DFT results

We ran r2SCAN+rVV10//rev-vdW-DF2 on CH3 on acac-precovered Ir(211) (1.6 acac/nm²) (1.82 nm² cell, acac: acetylacetonate) (remark: the same calculation in rev-vdW-DF2 missed its lab check on clean surfaces; the layer has a lower arrangement that the search missed; the search may have missed a lower arrangement of the layer; the clean surface's cell may differ in width) and found that its adsorption energy difference from the bare surface (positive if weaker) is 0.20 eV.
We ran rev-vdW-DF2 on Ru(CH2CHCHCH2)(PhEt) adsorbed on Ru(0001) precovered with 10.1 H per nm² (1.59 nm² cell, PhEt: ethylbenzene) (remark: this method missed its lab check on clean surfaces; an adsorbate's ring lies on the surface, and has nearly left its metal; a bond is so stretched that an adsorbate may be little more than its pieces; the search may have missed a lower arrangement of the layer) and found that its adsorption energy difference from the bare surface (positive if weaker) is 0.69 eV.
When RhCp(CO)2 adsorbed on Rh(211) precovered with 7.9 O per nm² (lateral cell area: 1.78 nm²) is calculated with rev-vdW-DF2 (remark: this method missed its lab check on clean surfaces; the layer rearranges into a higher form than its reference, and a lower one may exist; an adsorbate's ring lies on the surface, and has nearly left its metal; a bond is so stretched that an adsorbate may be little more than its pieces; it may split as it lands), the adsorption energy difference from the bare surface (positive if weaker) is 2.66 eV.
When SiH3SiH2 adsorbed on Co/Si-terminated CoSi(100) precovered with 3.2 Me-amd per nm² (1.56 nm² cell, Me-amd: N,N'-dimethylacetamidinate) is calculated with optB88-vdW//rev-vdW-DF2 (remark: the same calculation in rev-vdW-DF2 missed its lab check on clean surfaces; the layer has a lower arrangement that the search missed; the clean surface's cell may differ in width), the adsorption energy difference from the bare surface (positive if weaker) is 1.81 eV.